{"compound": "BiBr5ClHgRb", "space_group": "#1", "method": "PBEsol", "bulk modulus B [GPa]": 10}
{"compound": "LiAgZnBr4", "space_group": "I-4", "method": "optB88-vdW", "bulk modulus B [GPa]": 19}
{"compound": "C2SiZr", "space_group": "#8", "method": "PET-OMAD-S (machine-learned potential)", "bulk modulus B [GPa]": 165}
{"compound": "CuLaSb", "space_group": "#187", "method": "PET-MAD-S 1.6 (machine-learned potential)", "bulk modulus B [GPa]": 72}
{"compound": "CaTi2N3", "space_group": "Immm", "method": "PBEsol", "bulk modulus B [GPa]": 181}
{"compound": "Mg2SnSiO6", "space_group": "R3", "method": "LDA", "bulk modulus B [GPa]": 181}
{"compound": "FeIrPtV", "space_group": "#47", "method": "r2SCAN", "remark": "doubtful", "bulk modulus B [GPa]": 238}
{"compound": "Cd3S3TeZn", "space_group": "#160", "method": "Stillinger-Weber (force field)", "bulk modulus B [GPa]": 62}
{"compound": "Au2Ga2HfIr2Ti", "space_group": "#115", "method": "PBEsol", "bulk modulus B [GPa]": 184}
{"compound": "Mg2O5Zn3", "space_group": "#44", "method": "PET-OMAD-S (machine-learned potential)", "bulk modulus B [GPa]": 132}
{"compound": "Bi2GeSb2Te7", "space_group": "P-3m1", "method": "rVV10", "bulk modulus B [GPa]": 35}
{"compound": "Br2PtSe", "space_group": "#11", "method": "rev-vdW-DF2", "bulk modulus B [GPa]": 23}
{"compound": "Al2STe2", "space_group": "Imm2", "method": "PBEsol", "bulk modulus B [GPa]": 25}
{"compound": "AgCs2F6Rh", "space_group": "#225", "method": "PBEsol", "bulk modulus B [GPa]": 52}
{"compound": "Hf2S3Te", "space_group": "#156", "method": "HSE06+D3(BJ)", "bulk modulus B [GPa]": 41}
{"compound": "BrCaS2Sb", "space_group": "#12", "method": "rev-vdW-DF2", "bulk modulus B [GPa]": 33}
{"compound": "C2Ge7Si5", "space_group": "#160", "method": "PBEsol", "bulk modulus B [GPa]": 90}
{"compound": "Hg4SSe2Te", "space_group": "#25", "method": "Stillinger-Weber (force field)", "bulk modulus B [GPa]": 52}
{"compound": "AsGa3InSb3", "space_group": "#8", "method": "PBEsol", "bulk modulus B [GPa]": 60}
{"compound": "LaRh4Y3", "space_group": "#8", "method": "MACE-MPA-0 (machine-learned potential)", "bulk modulus B [GPa]": 88}
{"compound": "NTiZnZr", "space_group": "#10", "method": "PBEsol", "bulk modulus B [GPa]": 136}
{"compound": "CaS2Sc", "space_group": "#123", "method": "PET-MAD-S 1.6 (machine-learned potential)", "bulk modulus B [GPa]": 76}
{"compound": "NbV2Si6", "space_group": "C222", "method": "PBEsol", "bulk modulus B [GPa]": 186}
{"compound": "HfN4Nb2Ta", "space_group": "#25", "method": "PBEsol", "bulk modulus B [GPa]": 319}